Crystal; Symmetry; System; Method; Remark; Result; experiment
wurtzite cadmium(II) sulfide; P6_3mc; +3% uniaxial strain along [11-20], other dimensions held; DFT-PBEsol; -; lowest zone-centre optic mode frequency (negative when imaginary) 44.30 cm^-1; -
trigonal Ba1 Cd2 P2; P-3m1; +1.6% biaxial strain in the (0001) plane; DFT-PBE; -; lowest zone-centre optic mode frequency (negative when imaginary) 65.81 cm^-1; -
hexagonal Ga1 Si1 Y1; P-62m; -; SevenNet-l3i5 (machine-learned potential); -; lowest zone-centre optic mode frequency (negative when imaginary) -49.76 cm^-1; -
monoclinic Fe1 Mn1 Ni2; C2/m; -; MEAM (force field); not the ground state; lowest zone-centre optic mode frequency (negative when imaginary) 134.7 cm^-1; -
smithsonite (zinc(II) carbonate); R-3c; -; DFT-PBEsol; -; "lowest zone-centre optic mode frequency (negative when imaginary) 146.0 cm^-1; mean high-frequency relative permittivity 3.513; isotropically averaged refractive index n(λ → ∞) 1.874; optical anisotropy Δn (n_e − n_o) -0.252"; refractive index = 1.7, size of the birefringence = 0.23 (smithsonite, at 589 nm)
orthorhombic S2 Sb1 Sc1 Te1; Imm2; -; DFT-PBE; -; lowest zone-centre optic mode frequency (negative when imaginary) -68.30 cm^-1; -
monoclinic Ag1 Mo5; P2/m; -; MACE-MPA-0 (machine-learned potential); -; lowest zone-centre optic mode frequency (negative when imaginary) 68.93 cm^-1; -
monoclinic In1 O7 Si2 Y1; C2; -; DFT-PBE; -; lowest zone-centre optic mode frequency (negative when imaginary) 104.5 cm^-1; -
TiS2; -; sheet, on the lattice of TiSe2; WC; -; lowest zone-centre optic mode frequency (negative when imaginary) 42.59 cm^-1; -
tetragonal C1 O2 Ti2; I-4m2; +3% uniaxial strain along [100], other dimensions held; DFT-PBEsol; -; lowest zone-centre optic mode frequency (negative when imaginary) 160.2 cm^-1; -
tetragonal ordered GaTe0.5S0.5; P4/mmm; -; PET-OMAD-S (machine-learned potential); -; lowest zone-centre optic mode frequency (negative when imaginary) -112.1 cm^-1; -
SnGe3HfSiAs8; Pm; -; PET-OMAD-S (machine-learned potential); -; lowest zone-centre optic mode frequency (negative when imaginary) -54.60 cm^-1; -
Sr2HfPbO6; Pmm2; -; MACE-MPA-0 (machine-learned potential); -; lowest zone-centre optic mode frequency (negative when imaginary) -46.32 cm^-1; -
tetragonal Al5 Co1 Ti1 W1; P4/mmm; -; DFT-PBE; -; lowest zone-centre optic mode frequency (negative when imaginary) 70.70 cm^-1; -
Si; P43212; -; DFT-PBE; -; "lowest zone-centre optic mode frequency (negative when imaginary) 103.6 cm^-1; mean high-frequency relative permittivity 23.09; isotropically averaged refractive index n(λ → ∞) 4.805"; Si (Fd-3m): electronic permittivity = 11.8 (square of refractive index, optical refractive index), refractive index = 3.5 (mid-infrared)
trigonal As1 Br1 Hg1 Ni1; P3m1; -; SevenNet-l3i5 (machine-learned potential); doubtful: it relaxed to a cell whose proportions differ from the given one's by over 8%; lowest zone-centre optic mode frequency (negative when imaginary) 22.20 cm^-1; -
2H-aluminium nitride; -; -0.8% uniaxial strain along [11-20]; DFT-PBEsol; -; "lowest zone-centre optic mode frequency (negative when imaginary) 232.9 cm^-1; mean high-frequency relative permittivity 4.558"; unstrained AlN (P63mc): electronic permittivity = 4.6
orthorhombic zirconium(IV) silicate (ZrSiO4); Cmmm; -; DFT-PBEsol; -; lowest zone-centre optic mode frequency (negative when imaginary) 133.7 cm^-1; -
CaZnSeTe; P3m1; -; DFT-PBEsol; -; "lowest zone-centre optic mode frequency (negative when imaginary) 31.21 cm^-1; mean high-frequency relative permittivity 6.265; isotropically averaged refractive index n(λ → ∞) 2.503"; -
hexagonal O1 Se1 W1; P-6m2; -1.5% uniaxial strain along [0001]; rev-vdW-DF2; -; lowest zone-centre optic mode frequency (negative when imaginary) 18.58 cm^-1; -
ScGaAs2O8; P-4; -; DFT-PBEsol; -; lowest zone-centre optic mode frequency (negative when imaginary) 24.49 cm^-1; -
Ca3ZrSn2O9; Cmmm; -; rigid-ion Morse (force field); -; lowest zone-centre optic mode frequency (negative when imaginary) -130.1 cm^-1; -
rhombohedral Al3 O6 Y1; R3; -; MACE-MPA-0+D3(BJ) (machine-learned potential); -; lowest zone-centre optic mode frequency (negative when imaginary) 162.0 cm^-1; -
cubic perovskite lead metastannate; -; -; DFT-PBE; -; lowest zone-centre optic mode frequency (negative when imaginary) -111.0 cm^-1; -